DFT results

[r2SCAN+rVV10] single Sn atom adsorbed on TiN(111) with a complete O overlayer at the bulk-continuation N sites (remark: an idealized termination): distance to the closest O atom at the energetically most favorable site = 2.17 angstrom, height h at the preferred adsorption site, above the top atom of the clean surface = 1.59 angstrom, Bader charge at the most stable site = 1.44 e, magnitude of the Hirshfeld atomic spin population N↑ − N↓ of the adatom at the minimum-energy site = 0.00 μ_B